* a-InGaZnO₄ (cooled at 3 K/ps) with interstitial H, 168-atom supercell, sample 3: DD-PBE0 (remark: a learned potential made the glass; not checked against measurements) +1/-1 charge-state transition level measured downward from the CBM (each charge at its preferred site, non-hydride configurations excluded at -1) -0.50 eV, depth of the thermodynamic transition level ε(+1/-1) below the CBM, using the most stable site for each charge -0.15 eV
* La₂Zn₅Pb [Cmcm], r²SCAN meta-GGA geometry, axes labelled b, c, a from longest to shortest: HSE06 hybrid DFT average Fermi velocity 4.89 ×10⁵ m/s
* the aqueous cleavage of the Ge-H bond of GeH2(GeH3)-H (a cluster model of germanium) by water, 3 further explicit waters, in pure water, direct path with no adduct: B3LYP-D4/C-PCM (remark: this method missed its lab check; ωB97M-V's barriers for Ge and SiGe are far above those from measured etch rates) Gibbs free energy rise ΔG (25 °C, between the two barrier-defining points of ωB97M-V) 190.2 kJ/mol
* antiparallel two-layer stack with HfS₂ below, PtSe₂ above and atomic planes ordered AbC AcB from the bottom up, stacking sequence read from the bottom up, capital letters denote anions, lattice-matched by strain: r2SCAN+rVV10 (remark: not checked against measurements) vacuum-aligned VBM (top-side vacuum, at fractional distance 0.16 from Γ to M) -5.888 eV, share of the VBM partial charge density in layer 1 from the bottom 0.00 %, share of the VBM partial charge density in layer 2 from the bottom 100 %, conduction band edge at M with respect to the vacuum level above the slab -5.109 eV, layer-resolved CBM weight (layer 1, numbered bottom to top) 99 %, layer-resolved CBM weight (layer 2, numbered bottom to top) 1 %
* Si0.5Ge0.5(100)-(2×1), with one H on each dimer atom, then modified (H replaced by F: 3.3 per nm²), recoil ejection of SiF from the surface, kick along the outward normal to the group SiF as a whole, which has 3 Si-Ge bonds to the surface and whose Si lies 1.52 Å below the highest atom, 1.22 nm² cell at 0 K, one trajectory after a recoil of 7.502 eV: r2SCAN molecular dynamics force on the SiF group directed back towards the surface at 107.8 fs 0.58 eV/Å, force on the SiF group directed back towards the surface at 134.8 fs 0.44 eV/Å, force on the SiF group directed back towards the surface at 166.3 fs 0.31 eV/Å
* TiAl [P4/mmm], unsupported (111) film with a thickness of 0.46 nm, made, slab of 2 atomic layers, Miller indices based on the 4-atom cell: RPBE on rescaled r2SCAN geometries (remark: a lower magnetic state may have been missed) DOS at E_F 0.915 states/(eV atom)
* ZnI₂/Cu(111): r2SCAN+rVV10//rev-vdW-DF2 (remark: the same calculation in rev-vdW-DF2 missed its lab check on binding energies; an adsorbate has partly split; close to its periodic image, so may depend on the cell's size; some starts fell apart, so it may be short-lived) ΔG of adsorption at 200 °C and a pressure of 10 Pa, harmonic adsorbate model -1.14 eV, ΔG of adsorption at 300 °C and a pressure of 10 Pa, harmonic adsorbate model -0.91 eV, ΔG of adsorption at 400 °C and a pressure of 10 Pa, harmonic adsorbate model -0.67 eV
* chlorine incorporated in place of oxygen in the amorphous Ga₂O₃ network, 3-fold O site, pre-defect bonds to Ga of 1.83/1.91/1.92 Å: r2SCAN meta-GGA (remark: a learned potential made the glass; not checked against measurements; one site in one model) O vacancy filling energy relative to ½Cl₂ (q = 0 empty, q = +1 filled, E_F at the CBM, negative if exothermic) -1.54 eV, O vacancy filling energy relative to ½Cl₂ (q = +2 empty, q = +1 filled, E_F at the CBM, negative if exothermic) -2.34 eV
* clean Mo(110), band of the S-C stretch of CH2 bonded to C and S (mixed with the skeletal bend at Mo bonded to 10 Mo and S; one mode per cell) at the reacting site after the step EtSH → SEt* + H* (EtSH dissociates at a bond to H), 1.1 nm² supercell: rev-vdW-DF2 (remark: not checked against measurements; the product may have lower forms) out-of-plane IR intensity per cell 0.4 km/mol
* pristine Si(001)(2×1), band of the Si-H stretch of SiH bonded to Ge and two Si (one mode per cell) at the reacting site after the step SiH2Cl2(g) → SiHCl2* + H* (at the two atoms of one dimer (bare Si and bare Ge)), 2.4 nm² supercell: r2SCAN+rVV10 (remark: the product may have lower forms) mean bond length ⟨r⟩ of the stretching bonds 1.491 angstrom, Cartesian interatomic force constant along the bond 16.3 eV/Å²
* intermediate in the aqueous cleavage of the Si-C bond of Si(OH)3-C2H5 (a cluster model of a low-k film, as made or after a plasma) by HF, 3 further explicit waters, etchant at 1 mol/L, associative path; at this point: adduct: B3LYP-D4/C-PCM internuclear distance of the scissile Si–C bond to the leaving group 1.884 angstrom, length of the new Si-F bond 1.787 angstrom, angle of the new bond relative to the bond to the leaving group 91 deg
* calcium-doped ZrO₂ in the polar Pca2_1 phase, Ca on 3.12% of cation sites with compensating V_O on 1.56% of O sites, film orientation (001), biaxial strain -1%, alloy model: one Zr₃₁CaO₆₃ SQS, domain state: single, tensor axes: 1 = long axis, 3 = P direction from the fluorite reference: DFT (PBEsol) (remark: not checked against measurements) elastic stiffness coefficient c11 (Voigt notation) 383 GPa, elastic stiffness coefficient c22 (Voigt notation) 366 GPa, elastic stiffness coefficient c33 (Voigt notation) 374 GPa, elastic stiffness coefficient c23 (Voigt notation) 133 GPa, elastic stiffness coefficient c13 (Voigt notation) 126 GPa, elastic stiffness coefficient c12 (Voigt notation) 168 GPa
* β-Si₃N₄ [P6₃/m], missing nitrogen atom (v_N), N site with Si coordination number 3 and average bond distance 1.74 Å, supercell moment 1 μB for charge 0, 0 μB for charge -1, metastable atomic arrangement for charge 0: r2SCAN meta-GGA mass-weighted displacement ΔQ between charge states 0 and -1 1.64 amu^½ Å, largest atomic displacement between the 0 and -1 charge states 0.23 angstrom
* CH₃O/Co(0001): r2SCAN+rVV10//rev-vdW-DF2 (remark: the same calculation in rev-vdW-DF2 missed its lab check) formation energy relative to CH₄(g), H₂O(g) and H₂(g) 0.17 eV
* an adatom of Au on free-standing monolayer 2H-MoS2: r2SCAN+rVV10 (remark: such values missed their lab check) donor level (+/0) above E_v 0.43 eV, donor level (+/0) below E_c 1.34 eV, (+1/0) transition level referenced to vacuum -5.73 eV, acceptor level (0/−) above E_v 1.85 eV, acceptor level (0/−) below E_c -0.08 eV, (0/-1) transition level referenced to vacuum -4.31 eV
* HF on β-Mo₂N(001) with both Mo and N atoms in the terminating layer: RPBE//rev-vdW-DF2 (remark: the same calculation in rev-vdW-DF2 missed its lab check on binding energies) ΔG of adsorption at 200 °C and a pressure of 10 Pa, harmonic adsorbate model 0.83 eV, ΔG of adsorption at 300 °C and a pressure of 10 Pa, harmonic adsorbate model 1.04 eV, ΔG of adsorption at 400 °C and a pressure of 10 Pa, harmonic adsorbate model 1.25 eV